First-principles data

r2SCAN on r2SCAN+rVV10 geometries run on BPSG oxide with atomic ratios B/Si = 3/14 and P/Si = 2/14 (simulation cell Si28B6P4O75), one Cl2 molecule, one cell's bottleneck, ring composition 11 Si, 2 B, 1 P, 14 O, center 1.82 Å from the nearest unperturbed host atom, shortest guest–host distance 2.68 Å (Cl–O) (remark: not checked against measurements; the glass is a bond-switching model) finished: permeation energy barrier ΔE_perm (top of the easiest pathway through the glass, with the free gas as zero) = 1.52 eV, migration barrier from the lowest-energy site to the highest saddle point on the most favorable path through the glass = 1.60 eV
hybrid DFT (HSE06) run on alpha-Al2O3 (space group R-3c), Sb on Al's site, charge -3, spin 1/2, about C1 symmetry, nucleus: O with 3 Al at 1.80 to 1.86 Å and 1 Sb at 2.12 Å, 2.12 Å from the atom with the most spin (remark: this charge is never the stable one) finished: local p-channel spin population (PAW-sphere projection) = 0.045 electrons
hybrid DFT (HSE06) run on monoclinic zirconia (space group No. 14), Ge dopant on a Zr site, charge -1, spin 1/2, about C1 symmetry, nucleus: O with 1 Ge at 1.87 Å and 2 Zr at 2.11 to 2.12 Å, 1.87 Å from the atom with the most spin (remark: this charge is never the stable one) finished: local p-channel spin population (PAW-sphere projection) = 0.047 electrons
ωB97M(2) with measured sublimation enthalpies and rev-vdW-DF2's formation energy of the solid run on reaction 3 Ir(acac)3(g) + 5 SiH4(g) → Ir3Si5(s) + 9/2 CH3CHCH2(g) + 9 CH2CO(g) + 9/2 C2H4(g) + 9/2 CO2(g) + 10 H2(g), acac: acetylacetonate (remark: the same calculation in ωB97M-V missed its lab check) finished: reaction enthalpy at 298 K = 9.69 eV
DFT (r2SCAN) run on amorphous InGaZnO4 cooled from the melt at 3 K/ps, Ga atom (bonded to 4 O at 1.79 to 1.88 Å), non-defective cell, melt-quench realization 7 (remark: such values missed their lab check; a learned potential made the glass) finished: ⁷¹Ga NMR quadrupolar coupling parameter C_Q = -17.7 MHz, electric field gradient asymmetry parameter = 0.86
PBEsol ΔSCF on r2SCAN+rVV10 geometries run on low-cristobalite SiO2 (101) facet terminated by single silanols at 4.9/nm², Al atom (in AlClHO; bonded to O and Cl, and to 2 O of the surface) of the adsorbed product of the step O-AlCl2* + H2O → O-AlCl(OH)* + HCl (earlier: AlCl3 monomer binds at O-H and loses Cl as HCl), adsorbed at an areal density of 0.61/nm² (remark: not checked against measurements; the product may have lower forms) finished: Al 2p3/2 CLS relative to Al coordinated to 3 Cl in an isolated AlCl3 molecule = -1.90 eV
r2SCAN+rVV10 run on F-adsorbed Ir(111) (θ = 1.3 F/nm², initially adsorbate-free surface), surface area of 0.76 nm² per cell finished: N_broken (back bonds, per cell) = 0.0
DFT (r2SCAN) run on β-gallium oxide (space group No. 12), S dopant on an O site, q = +2, 3-fold coordinated O site, host O–Ga bond lengths 1.84–1.94 Å finished: Bader atomic charge at a single O site (distance to defect centre: 1.7 Å) = -1.17 e, Bader atomic charge at a single Ga site (distance to defect centre: 2.2 Å) = 1.80 e, Bader atomic charge at a single Ga site (distance to defect centre: 2.4 Å) = 1.92 e, Bader atomic charge at a single Ga site (distance to defect centre: 2.7 Å) = 1.94 e, mean Bader charge per atom for 2 O atoms lying 2.8 Å from the defect center = -1.29 e, Bader atomic charge at a single Ga site (distance to defect centre: 2.9 Å) = 1.91 e
ωB97X-D3(BJ) run on gaseous SO(OH)⁻, singlet, anion of: hydroxooxosulfur finished: q_Hirshfeld(S) = -0.21 e, Hirshfeld atomic charge of the terminal O on the S centre = -0.55 e, OH group charge (Hirshfeld) = -0.24 e
DFT (r2SCAN) run on nickel monoaluminide (NiAl) (space group No. 221), under uniaxial strain perpendicular to (100), in-plane lattice parameters fixed (remark: run without spin, though a magnetic state lies lower at the highest stress; past the first instability in r2SCAN) finished: relative change in volume ΔV/V_0 under 39% tensile strain = 39.0 %, relative change in volume ΔV/V_0 under 42% tensile strain = 42.0 %, relative change in volume ΔV/V_0 under 45% tensile strain = 45.0 %, relative change in volume ΔV/V_0 under 48% tensile strain = 48.0 %, relative change in volume ΔV/V_0 under 51% tensile strain = 51.0 %, relative change in volume ΔV/V_0 under 54% tensile strain = 54.0 %
PBE0-D3(BJ)//ωB97X-D3(BJ) run on the gas-phase dissociative electron attachment e⁻ + SnCl4(OH2) → SnCl3(OH2)⁻ (as loosely held pieces) + Cl (remark: not checked against measurements) finished: 0 K thermochemical threshold energy = -0.67 eV
PBEsol on r2SCAN+rVV10 geometries run on vacuum-separated HfO2 (010) slab containing 6 cation layers and constructed from the monoclinic structure (space group P21/c), HF coverage of 2 per 26 Å² on each side (remark: not checked against measurements; sensitive to the arrangement of H) finished: magnitude of the vacuum potential step across the slab = 0.00 eV
r2SCAN+rVV10 run on GaEt3 adsorbed on hydroxylated wurtzite ZnO(0001), with 5.6 bridging OH per nm², 0.92 intact molecules per nm² (remark: the slab has an unscreened polarization field; at best metastable, as a reacted form is lower in r2SCAN+rVV10; a bond of the surface opens) finished: Q_Bader(adsorbate), net = -0.11 e, ΔE_vac on adsorption = 1.43 eV
r2SCAN + T-matrix run on periclase (magnesium oxide), Ag dopant on a Mg site, charge state -1 (remark: not checked against measurements; the defect's scattering is probably a little low; a weak resonance can come from the cell's size) finished: ν_res for phonon scattering = 3.2 THz
ωB97X-D3(BJ) run on gaseous FeCpCl(CO)⁺, quartet, cation of: carbonylchloro(cyclopentadienyl)iron finished: q_Hirshfeld(Fe) = 0.33 e, charge on the Cp moiety from Hirshfeld population analysis = 0.53 e, q_Hirshfeld(Cl) = -0.11 e, Hirshfeld charge on the CO ligand = 0.25 e, Hirshfeld spin population on the Fe atom = 2.87, Hirshfeld spin population on the Cp ligand = -0.12
RPBE run on single adatom of Ru on W(110) with one quarter of its top-layer sites taken by Mo (remark: the same calculation in r2SCAN+rVV10 missed its lab check on metal adatoms; the added element's arrangement is assumed) finished: adatom binding energy relative to the free atom (negative = bound) = -6.190 eV
DFT (PBEsol) run on cation-codoped polar orthorhombic HfO2 containing Sc (3.12% of cation sites) and Ta (3.12% of cation sites), stress-free, one Hf30ScTaO64 SQS, monodomain, 1 = long axis, 3 = polarization direction with fluorite as the nonpolar reference (remark: not checked against measurements) finished: elastic constant C44 = 90 GPa, elastic constant C55 = 92 GPa, elastic constant C66 = 133 GPa
LAK on r2SCAN geometries run on amorphous oxide of In and Ga in the atomic ratio 3:1, In atom (bonded to 6 O at 2.08 to 2.33 Å), non-defective cell, melt-quench realization 2 (remark: such values missed their lab check, which had only other elements; a learned potential made the glass) finished: C_Q(¹¹⁵In) = 301 MHz
ωB97M-V/SMD//B3LYP-D4 run on acidic Ge–O hydrolysis (cluster: GeCl(OH)2-OGeH3, model for: GeO2, etchant: aq. H3O⁺), with 3 extra explicit water molecules and 1 M etchant, via an associative route (remark: this method missed its lab check) finished: Gibbs energy change ΔG for forming the prereaction complex from the separated reactants at 25 °C = 29.1 kJ/mol, Gibbs free energy difference ΔG at 25 °C of transition state 1 (Ge-O formation accompanied by H transfer) with respect to the sum of the isolated reactants = 46.5 kJ/mol, G_rel of the 1st intermediate (adduct, T = 25 °C, referenced to separated reactants) = 34.3 kJ/mol, ΔG‡(TS2, H transfer) measured from the separated reactants at 25 °C = 35.9 kJ/mol, relative free energy at 25 °C of the adduct formed as the second intermediate, with the sum of the isolated reactants set to zero = 35.8 kJ/mol, ΔG‡ for Ge-O bond cleavage via TS3 measured from the separated reactants at 25 °C = 52.4 kJ/mol
LAK on r2SCAN geometries run on amorphous oxide with a metal composition of In:Ga:Zn = 2:1:1, O atom (bonded to 1 In and 2 Ga; 3.26 Å from the defect) at interstitial H (charge -1; as H on metal; nearest metals Ga at 1.6 Å, In at 2.1 Å, Ga at 2.9 Å, Ga at 3.3 Å and Ga at 3.7 Å) (remark: such values missed their lab check; a learned potential made the glass; usually not the lowest form at this charge; includes a lasting rearrangement of the glass) finished: ¹⁷O quadrupolar coupling constant C_Q = 4.36 MHz
transition-state theory on optB88-vdW//r2SCAN+rVV10 run on clean TiSi2(001) with the C54 structure, tricarbonyl(trimethylenemethane)ruthenium adsorbed on a full inhibitor layer of bis(dimethylamino)dimethylsilane (bound by SiMe2(NMe2)2 → SiC4H12N* + C2H6N*; 1.3 per nm²), 10 Pa gas pressure, 1.57 nm² cell (remark: not checked against measurements; the slab has a lower form; with estimated vibrations) finished: base-10 logarithm of the equilibrium fractional coverage of the intact adsorbate at 250 °C, without reactions = -4.7
ωB97X-D3(BJ) run on gas-phase conversion of NbI5 to Nb(SiH3)I4 via silylation by Si2H6 with release of SiH3I finished: new Nb–Si bond length in the first product = 2.61 Å, Mayer's bond order for the new niobium-silicon bond in the first-listed product = 0.93, q_Hirshfeld(Nb) in product 1 = 0.41 e, r(Si–I) for the bond formed in the second product = 2.42 Å, Si–I Mayer bond order in the second product (new bond) = 1.14, Hirshfeld charge of the silicon atom in the second product = 0.28 e
HSE06+rVV10 on r2SCAN+rVV10 geometries run on In (single atom) / free-standing 1L h-BN with one V_B (remark: not checked against measurements; leaving the opening costs more) finished: through-sheet diffusion barrier from where the atom lands = 1.13 eV
DFT (r2SCAN) run on Zr-Ni compound Zr2Ni7 (space group No. 12), r2SCAN-optimized geometry with lattice parameters a < c < b finished: v_F (Fermi-surface average) = 2.86 ×10⁵ m/s